Calculated properties

formula & symmetry & method & D(E) averaged from about 0.4 eV below to about 0.4 eV above E$_{F}$ [states/eV per atom] \\
\hline
orthorhombic Si$_{5}$C & Cmc2$_{1}$ & GFN1-xTB (tight binding) & 0.137 \\